{"compound": "trigonal CrFeCN", "space_group": "P3m1", "system": "-2.4% biaxial strain in the (0001) plane", "method": "MACE-MPA-0 (machine-learned potential)", "remark": "doubtful", "volume [Å3/atom]": 8.9}
{"compound": "cubic Pb2AlBiO6", "space_group": "Fm-3m", "system": "at 4 GPa", "method": "GLLB-SC", "remark": "doubtful: the differences between the cells may be largely numerical noise or rounding", "effective mass of electrons [mₑ]": 0.30}
{"compound": "MgZnO2", "space_group": "Cm", "system": "-2.4% uniaxial strain along [010]", "method": "SevenNet-0 (machine-learned potential)", "energy relative to the unstrained structure [meV/atom]": 2.748, "stress along the uniaxial loading direction (positive for tension) [GPa]": -3.009}
{"compound": "trigonal ZrSi7C8", "space_group": "P3m1", "system": "on the lattice of GeSi7C8", "method": "GFN1-xTB (tight binding)", "harmonic average of the effective mass of holes over crystal directions [mₑ]": 1.332}
{"compound": "monoclinic TaNb2P3", "space_group": "Cm", "system": "+1.5% shear strain between [001] and [010]", "method": "GGA-PBEsol", "⟨dNN⟩ [Å]": 2.505, "smallest first-neighbour distance of tantalum [Å]": 2.506, "longest Ta–X distance (X = first-shell neighbor) [Å]": 2.543}
{"compound": "rhombohedral Zr3Ge3N8", "space_group": "R3", "method": "DFT-LDA", "calculated E_gap [eV]": 2.23}
{"compound": "orthorhombic BST50 (BaSrTi2O6)", "space_group": "Amm2", "system": "on the lattice of BaSrHf2O6", "measured": "Ba0.5Sr0.5TiO3 (alloy, Pm-3m): optical gap 3.96 eV (film)", "method": "GGA-PBE", "calculated E_gap [eV]": 2.37}
{"compound": "Rb6BiAs", "space_group": "P4/mmm", "method": "GGA-PBEsol", "remark": "doubtful: the gap is so narrow that the bands may be crossed or inverted", "calculated Eg (direct) [eV]": 0.174}
{"compound": "SnSb2Te4", "system": "ultrathin sheet, +1.5% biaxial strain in its plane", "method": "DFT-LDA", "CBM depth below vacuum [eV]": 4.67}
{"compound": "hexagonal TiCoSi", "space_group": "P-62m", "system": "-3% biaxial strain in the (0001) plane", "method": "GGA-PBEsol", "calculated E_gap [eV]": 0.00}
{"compound": "trigonal NbMoSe3Te", "space_group": "P3m1", "method": "PBE+D3(BJ)", "formation enthalpy [eV/atom]": -0.63}
{"compound": "orthorhombic Ni3Cu3Sb2", "space_group": "Pmm2", "method": "DFT-LDA", "formation enthalpy [eV/atom]": -0.06}